1. otherwise H-saturated Si(110) surface, band of the As-H stretch of AsH2 bonded to Si (one mode per cell) at the reacting site after the step AsH3(g) → AsH2* + H* (at two bonded surface atoms (bare Si and bare Si)), lateral cell size 1.3 nm²: rev-vdW-DF2 (remark: not checked against measurements; the product may have lower forms) infrared intensity per cell for polarization perpendicular to the surface 0.1 km/mol
2. a-SiO<sub>2</sub> terminated by OH at an areal density of 4.1 nm⁻², band of the antisymmetric Si-O stretch of OH bonded to Si (mixed with the bend of OH bonded to Si; motion of the slab's own bonds; one mode per cell) at the reacting site after the step O-H* + SiMe3Cl → O-SiMe3* + HCl, lateral cell size 1.5 nm²: PBEsol (remark: not checked against measurements; one small patch, and a learned potential made the glass; the product may have lower forms; rough, from few k-points) IR intensity per cell summed over both in-plane directions 180 km/mol
3. bare (0001)-oriented Ru, band of the symmetric B-Cl stretch of Cl bonded to B and Ru (mixed with the motion of the slab's own bonds; skeletal bend at Ru bonded to B, Cl and 9 Ru; one mode per cell) at the reacting site after the step BCl3 → BCl2* + Cl*, lateral cell size 1.0 nm²: rev-vdW-DF2 (remark: not checked against measurements; the product may have lower forms) infrared intensity per cell for polarization perpendicular to the surface 2.3 km/mol
4. otherwise hydrogen-passivated Si<sub>0.25</sub>Ge<sub>0.75</sub>(001)-2×1 surface, band of the antisymmetric Ge-H stretch of GeH3 bonded to Si (4 modes per cell) at the reacting site after the step Ge2H6(g) → GeH3* + GeH3* (at the two atoms of one dimer (bare Si and bare Si)), lateral cell size 2.5 nm²: rev-vdW-DF2 (remark: not checked against measurements; the product may have lower forms) infrared intensity per cell for polarization perpendicular to the surface 18 km/mol